Calculated properties

When a neutral Mg antisite on the Sc site (Mg$_{\mathrm{Sc}}$) in MgY$_{2}$Sc in P4mm, tetragonal (32-atom cell, μ$_{i}$ = μ$_{i}$(pure element)) is calculated with PET-OMAD-S (machine-learned potential), the formation energy is -0.06 eV.
When Mg$_{3}$Y$_{3}$PtCu$_{2}$ in P$\bar{6}$2m, hexagonal is calculated with GGA-PBEsol, the heat of formation is -0.42 eV per atom.